Calculated properties

crystal	symmetry	system	functional	remark	result
hexagonal LaCuGe	P-6m2, hexagonal	-	r2SCAN	-	calculated E<sub>gap</sub> 0.00 eV
double perovskite Sr<sub>2</sub>FeNbO<sub>6</sub>	I4/m, tetragonal	-	r2SCAN+rVV10	not the ground state	magnetic moment 0.50 μ_B/atom
monoclinic Pb<sub>7</sub>SnS<sub>6</sub>Se<sub>2</sub>	P2/m, monoclinic	-	MACE-MPA-0 (machine-learned potential)	-	B<sub>0</sub> 48 GPa
C10H6O6	C2/c	at 4.5 GPa	r2SCAN+D3(BJ)	-	calculated direct gap E<sub>g</sub>,dir 2.227 eV
tetragonal CdZnSnSe<sub>4</sub>	I-4, tetragonal	-	TPSS	-	reciprocal of the direction-averaged inverse hole effective mass 0.299 m_e
rhombohedral InGa<sub>6</sub>N<sub>7</sub>	R3m, rhombohedral	uniaxial [1-100] strain of -1%	PBEsol	-	m<sub>e</sub>* 0.13 m_e
trigonal NbWCN	P3m1, trigonal	-	PET-MAD-S 1.6 (machine-learned potential)	-	V/N 10.8 Å3/atom
α-oxygen (O)	-	uniaxial [010] strain of -1%	HISS	-	calculated E<sub>gap</sub> 5.52 eV
In3Al2P3Sb2	Imm2	-	r2SCAN	-	longest center-to-vertex distance in the Al coordination polyhedron 2.638 Å
rhombohedral Pb<sub>5</sub>HgSSe<sub>5</sub>	R3, rhombohedral	-	M05-2X	-	calculated direct gap E<sub>g</sub>,dir 4.122 eV
Co4NiVS8	R3m	-	PBEsol	-	lattice constant a 6.696 Å; lattice constant c 15.34 Å; mass per unit volume 5.032 g/cm3; average nearest-neighbour interatomic distance 2.134 Å
trigonal Cs<sub>3</sub>Na<sub>3</sub>Bi<sub>2</sub>	P3m1, trigonal	-	r2SCAN	-	ΔH<sub>f</sub> -0.48 eV per atom